Simulation summary

Calculations on a Ga atom (neighbours O at 1.77 and 1.83 Å; H at 1.75 Å; nearest metal Zn at 2.62 Å; 1.63 Å from the defect) with the most spin in its sphere at an O vacancy holding one H (charge 0; as H on metal; the missing O was bonded to 2 Ga and 1 Zn; nearest metals Ga at 1.6 Å, Ga at 1.9 Å, Zn at 2.5 Å, Zn at 3.0 Å and Zn at 3.3 Å) in non-crystalline Ga-Zn oxide of metal composition Ga:Zn = 1:1 with LAK on r²SCAN geometries (remark: not checked against measurements; a learned potential made the glass; the isotropic part lacks core polarization; this form is never the stable one in HSE06) yield an A_iso(⁶⁹Ga) of 2093 MHz, a principal ⁶⁹Ga hyperfine coupling constant of smallest magnitude of 2010 MHz, a ⁶⁹Ga hyperfine principal value (intermediate in magnitude) of 2018 MHz and a largest-magnitude principal value of the ⁶⁹Ga hyperfine tensor of 2252 MHz. Calculations on a Ga atom (neighbours O at 1.84, 1.85 and 1.87 Å; nearest metal Ga at 2.73 Å; 1.8 Å from the defect) with the most spin in its sphere at an O vacancy holding one H (charge 0; as H on metal; the missing O was bonded to 3 Ga; nearest metals Ga at 1.7 Å, Ga at 1.8 Å, Ga at 1.9 Å, Ga at 3.3 Å and Ga at 3.3 Å) in non-crystalline Ga₂O₃ with LAK on r²SCAN geometries (remark: not checked against measurements; a learned potential made the glass; the isotropic part lacks core polarization; this form is never the stable one in HSE06) yield an A_iso(⁶⁹Ga) of 2960 MHz, a principal ⁶⁹Ga hyperfine coupling constant of smallest magnitude of 2876 MHz, a ⁶⁹Ga hyperfine principal value (intermediate in magnitude) of 2878 MHz and a largest-magnitude principal value of the ⁶⁹Ga hyperfine tensor of 3126 MHz. Calculations on a Ga atom (neighbours O at 1.90, 1.92, 1.97, 1.98 and 1.99 Å; nearest metal Zn at 2.80 Å; 3.74 Å from the defect) at interstitial H (charge 0; as H on metal; nearest metals Zn at 1.7 Å, Ga at 2.2 Å, Ga at 2.7 Å, In at 2.9 Å and Zn at 3.2 Å) in non-crystalline InGaZnO₄ formed by cooling at 3 kelvin per picosecond with HSE06 on r²SCAN geometries (remark: a learned potential made the glass; this method's Ga and In couplings were 30 to 70% too small in two measured radicals; the isotropic part lacks core polarization; this form is never the stable one in HSE06) yield an A_iso(⁶⁹Ga) of -36.2 MHz, a principal ⁶⁹Ga hyperfine coupling constant of smallest magnitude of -34.4 MHz, a ⁶⁹Ga hyperfine principal value (intermediate in magnitude) of -37.1 MHz and a largest-magnitude principal value of the ⁶⁹Ga hyperfine tensor of -37.1 MHz. Calculations on the metal with the most spin at an O vacancy (charge +1) in non-crystalline Ga-Zn oxide of metal composition Ga:Zn = 2:1 with r²SCAN (remark: not checked against measurements; a learned potential made the glass; this method's Ga and In couplings were 30 to 70% too small in two measured radicals; the isotropic part lacks core polarization; such forms are almost never the stable ones; some sites may ionize in a larger cell) yield an isotropic ⁶⁹Ga hyperfine coupling (mean over 23 sites where that is Ga) of 1972 MHz, an isotropic ⁶⁹Ga hyperfine coupling (lowest of 23 sites where that is Ga) of 958 MHz, an isotropic ⁶⁹Ga hyperfine coupling (highest of 23 sites where that is Ga) of 3353 MHz, a scatter (1σ) of the isotropic ⁶⁹Ga hyperfine coupling (over 23 sites where that is Ga) of 765 MHz, an isotropic ⁶⁹Ga hyperfine coupling (mean over the 20 sites where it's bonded to 3 O) of 2064 MHz and an isotropic ⁶⁹Ga hyperfine coupling (mean over the 3 sites where it's bonded to 4 O) of 1354 MHz. Calculations on a Ga atom (neighbours O at 1.89, 1.91, 1.92, 1.93 and 2.13 Å; nearest metal Zn at 2.78 Å; 4.65 Å from the defect) at an O vacancy (charge +1; the missing O was bonded to 3 Ga; nearest metals Ga at 1.8 Å, Ga at 2.0 Å, Ga at 2.3 Å, Ga at 3.2 Å and Ga at 3.7 Å) in non-crystalline Ga-Zn oxide of metal composition Ga:Zn = 5:1 with LAK on r²SCAN geometries (remark: not checked against measurements; a learned potential made the glass; the isotropic part lacks core polarization; this form is never the stable one in HSE06) yield an A_iso(⁶⁹Ga) of 57.9 MHz, a principal ⁶⁹Ga hyperfine coupling constant of smallest magnitude of 55.0 MHz, a ⁶⁹Ga hyperfine principal value (intermediate in magnitude) of 55.2 MHz and a largest-magnitude principal value of the ⁶⁹Ga hyperfine tensor of 63.7 MHz. With r²SCAN, we obtain for a Ga atom (neighbours O at 1.82, 1.82, 1.87 and 1.88 Å; nearest metal Zn at 3.04 Å; 3.81 Å from the defect) at an O vacancy (charge +1; the missing O was bonded to 1 In, 1 Ga and 2 Zn; nearest metals In at 1.6 Å, Zn at 2.3 Å, Zn at 2.5 Å, Ga at 2.7 Å and Zn at 3.5 Å) in a-In–Ga–Zn–O with cation ratio In:Ga:Zn = 1:1:2 (remark: not checked against measurements; a learned potential made the glass; this method's Ga and In couplings were 30 to 70% too small in two measured radicals; the isotropic part lacks core polarization; this form is never the stable one in HSE06) an A_iso(⁶⁹Ga) of -26.3 MHz, a principal ⁶⁹Ga hyperfine coupling constant of smallest magnitude of -25.7 MHz, a ⁶⁹Ga hyperfine principal value (intermediate in magnitude) of -26.0 MHz and a largest-magnitude principal value of the ⁶⁹Ga hyperfine tensor of -27.1 MHz. With HSE06 on r²SCAN geometries, we obtain for a Ga atom (neighbours O at 1.83, 1.85 and 1.90 Å; nearest metal Ga at 3.15 Å; 1.72 Å from the defect) at an O vacancy (charge +1; the missing O was bonded to 3 Ga; nearest metals Ga at 1.7 Å, Ga at 1.8 Å, Ga at 2.3 Å, Ga at 2.7 Å and Ga at 3.4 Å) in non-crystalline In-Ga oxide of metal composition In:Ga = 1:5 (remark: not checked against measurements; a learned potential made the glass; the structure isn't a minimum in HSE06; this method's Ga and In couplings were 30 to 70% too small in two measured radicals; the isotropic part lacks core polarization; this form is never the stable one in HSE06) an A_iso(⁶⁹Ga) of 717 MHz, a principal ⁶⁹Ga hyperfine coupling constant of smallest magnitude of 676 MHz, a ⁶⁹Ga hyperfine principal value (intermediate in magnitude) of 678 MHz and a largest-magnitude principal value of the ⁶⁹Ga hyperfine tensor of 798 MHz. With LAK on r²SCAN geometries, we obtain for a Ga atom (neighbours O at 1.81, 1.82, 1.89 and 1.93 Å; nearest metal Ga at 2.98 Å; 4.7 Å from the defect) at an O vacancy (charge +1; the missing O was bonded to 2 Ga and 1 Zn; nearest metals Ga at 1.8 Å, Ga at 1.9 Å, Zn at 2.7 Å, Ga at 3.5 Å and Zn at 3.6 Å) in a-In–Ga–Zn–O with cation ratio In:Ga:Zn = 1:3:2 (remark: not checked against measurements; a learned potential made the glass; the isotropic part lacks core polarization; this form is never the stable one in HSE06) an A_iso(⁶⁹Ga) of 24.9 MHz, a principal ⁶⁹Ga hyperfine coupling constant of smallest magnitude of 22.5 MHz, a ⁶⁹Ga hyperfine principal value (intermediate in magnitude) of 23.0 MHz and a largest-magnitude principal value of the ⁶⁹Ga hyperfine tensor of 29.0 MHz. With HSE06 on r²SCAN geometries, we obtain for a Ga atom (neighbours O at 1.82, 1.83 and 1.89 Å; nearest metal Ga at 2.89 Å; 1.87 Å from the defect) at an O vacancy (charge +1; the missing O was bonded to 3 Ga; nearest metals Ga at 1.7 Å, Ga at 1.9 Å, Ga at 2.6 Å, Zn at 3.4 Å and Ga at 3.4 Å) in a-In–Ga–Zn–O with cation ratio In:Ga:Zn = 1:4:1 (remark: not checked against measurements; a learned potential made the glass; this method's Ga and In couplings were 30 to 70% too small in two measured radicals; the isotropic part lacks core polarization; this form is never the stable one in HSE06) an A_iso(⁶⁹Ga) of 574 MHz, a principal ⁶⁹Ga hyperfine coupling constant of smallest magnitude of 530 MHz, a ⁶⁹Ga hyperfine principal value (intermediate in magnitude) of 532 MHz and a largest-magnitude principal value of the ⁶⁹Ga hyperfine tensor of 660 MHz.